According to DFT (PBEsol), Au diffusing along the Σ11 (113)[1-10] STGB of fcc Cu (remark: the same calculation in r2SCAN missed its lab check) has an energy of substitutional Au relative to the lowest-energy Au configuration there of 0.00 eV and a ΔE(Au_Cu–V_Cu) vs. the lowest-energy Au configuration there of 0.91 eV.